1. ordered Ge0.75Si0.25 [P-4m2], point defect In_Ge: the study of a defect (r²SCAN, against HSE06's band edges) mid-gap defect formation energy in the most favourable chemical-potential limit 0.59 eV, formation energy of the defect on its preferred site (Fermi level at midgap, most favourable chemical potentials) 0.59 eV
2. MgSnAsP [I212121], interstitial C: the study of a defect (r²SCAN+rVV10, against HSE06's band edges) mid-gap defect formation energy in the most favourable chemical-potential limit 3.73 eV, formation energy of the interstitial with the Fermi level at midgap, referenced to the pure element 3.73 eV
3. FeGeSi30 [P1], point defect Ag_i: the study of a defect (r²SCAN, against HSE06's band edges) mid-gap defect formation energy in the most favourable chemical-potential limit 1.82 eV, formation energy of the interstitial with the Fermi level at midgap, referenced to the pure element 1.82 eV
4. Ge (germanium), point defect Pd_Ge: the study of a defect (r²SCAN, against HSE06's band edges) mid-gap defect formation energy in the most favourable chemical-potential limit 1.54 eV
5. HgZn3S4 [Pmn21], Sb on S's site: the study of a defect (r²SCAN, against HSE06's band edges) mid-gap defect formation energy in the most favourable chemical-potential limit 2.48 eV
6. Ag2GeTe2S [Cmc21], point defect Si_i: the study of a defect (r²SCAN+rVV10, against HSE06's band edges) mid-gap defect formation energy in the most favourable chemical-potential limit 2.12 eV, formation energy of the interstitial with the Fermi level at midgap, referenced to the pure element 0.92 eV
7. CO2 (carbon dioxide) [R-3c], point defect H_i: the study of a defect (r²SCAN+rVV10, against HSE06's band edges) mid-gap defect formation energy in the most favourable chemical-potential limit 2.54 eV
8. gamma-YPS [P21/c], point defect Cu_i: the study of a defect (r²SCAN, against HSE06's band edges) mid-gap defect formation energy in the most favourable chemical-potential limit 2.45 eV, formation energy of the interstitial with the Fermi level at midgap, referenced to the pure element 2.45 eV
9. Cd2OTe [I-42d], point defect F_i: the study of a defect (r²SCAN, against HSE06's band edges) mid-gap defect formation energy in the most favourable chemical-potential limit 0.31 eV, formation energy of the interstitial with the Fermi level at midgap, referenced to the pure element -3.06 eV
10. AgMoO2(PO4) [P21/c], point defect Ge_P: the study of a defect (r²SCAN, against HSE06's band edges, with one trapped carrier's self-interaction removed) mid-gap defect formation energy in the most favourable chemical-potential limit 1.62 eV
11. chalcopyrite magnesium germanium diarsenide, point defect Pt_Ge: the study of a defect (r²SCAN, against HSE06's band edges, with one trapped carrier's self-interaction removed) mid-gap defect formation energy in the most favourable chemical-potential limit 2.80 eV
12. CdGa4Sb4S [R3m], point defect Al_i: the study of a defect (r²SCAN+rVV10, against HSE06's band edges) mid-gap defect formation energy in the most favourable chemical-potential limit 3.03 eV, formation energy of the interstitial with the Fermi level at midgap, referenced to the pure element 2.13 eV
13. Sb2AsS2 [C2/m], point defect Cu_i: the study of a defect (r²SCAN+rVV10, against HSE06's band edges) mid-gap defect formation energy in the most favourable chemical-potential limit 0.73 eV, formation energy of the interstitial with the Fermi level at midgap, referenced to the pure element 0.50 eV
14. GaAl4Sb5 [Imm2], Zn on Ga's site: the study of a defect (r²SCAN, against HSE06's band edges) mid-gap defect formation energy in the most favourable chemical-potential limit -0.20 eV
15. zinc orthosilicate-II, point defect Co_Si: the study of a defect (r²SCAN, against HSE06's band edges) mid-gap defect formation energy in the most favourable chemical-potential limit 1.89 eV
16. Cu2InAlTe4 [I-4], Ti on Cu's site: the study of a defect (r²SCAN+rVV10, against HSE06's band edges) mid-gap defect formation energy in the most favourable chemical-potential limit 1.80 eV